Computed values

Experiment gives InAsO4 (phase not stated) a formation enthalpy of -233.8 kcal/mol (298 K). Calculations on tetragonal indium orthoarsenate (InAsO4) in I4_1/amd with r²SCAN yield an E_f of -1.59 eV per atom.
With r²SCAN, we obtain for tetragonal CdHg3Te4 in I-42m an E_f of -0.28 eV per atom.
Calculations on orthorhombic Au2Ag in Pnma with OFR2 (remark: doubtful: it includes the strain energy of another functional's geometry) yield an E_f of -0.06 eV per atom.
Calculations on Sc5P4O in I4 with HSE06 (remark: doubtful: it includes the strain energy of another functional's geometry) yield an E_f of -1.90 eV per atom.
With optB88-vdW, we obtain for monoclinic La2CrO6 in C2/c (remark: doubtful: it includes the strain energy of another functional's geometry) an E_f of -3.14 eV per atom.
With PBEsol, we obtain for Hf3Zr5In2Bi2 in Imm2 an E_f of -0.26 eV per atom.
With HSE06, we obtain for monoclinic strontium dialuminate (SrAl4O7) in C2/c an E_f of -3.17 eV per atom.
Calculations on tetragonal GaB4P4Sb in I-4 with r²SCAN yield an E_f of -0.24 eV per atom.
With LDA, we obtain for WC-type HfS in P-6m2 (remark: doubtful: it includes the strain energy of another functional's geometry) an E_f of -1.78 eV per atom.
With MS0, we obtain for monoclinic Sr3YPd4 in Cm (remark: doubtful: it includes the strain energy of another functional's geometry) an E_f of -0.61 eV per atom.
Calculations on cubic CaAuBi with vdW-DF-cx (remark: doubtful: it includes the strain energy of another functional's geometry) yield an E_f of -0.73 eV per atom.
Calculations on Zr3TiCd2Au2 in P21/m with PET-OMat-S (machine-learned potential) yield an E_f of -0.28 eV per atom.
With MACE-MPA-0 (machine-learned potential), we obtain for MgZrIrIn in F-43m an E_f of -0.43 eV per atom.
With HSE06, we obtain for a 2D sheet of monoclinic MnGeS4 in C2/m (1 layer) (remark: doubtful: it includes the strain energy of another functional's geometry) an E_f of -0.40 eV per atom.
With SG4, we obtain for tetragonal Hf4TiC5 in I4/m (remark: doubtful: it includes the strain energy of another functional's geometry) an E_f of -0.96 eV per atom.
With r²SCAN-L, we obtain for La2Ta4SiGe3C2 in I4mm (remark: doubtful: it includes the strain energy of another functional's geometry) an E_f of -0.61 eV per atom.